Simulation summary

Q: What does PET-OMat-S (machine-learned potential) give for ordered NiGe0.5Si0.5 in P2_1/m, no. 11?
A: The cell volume per atom is 13 Å³/atom.